1. CH3NH2* dissociation to CH3NH* and H* on Mo/Si-terminated t-MoSi2(110): RPBE//rev-vdW-DF2 activation energy from the adsorbed reactant 1.52 eV, apparent activation energy relative to the gas-phase reactant 0.83 eV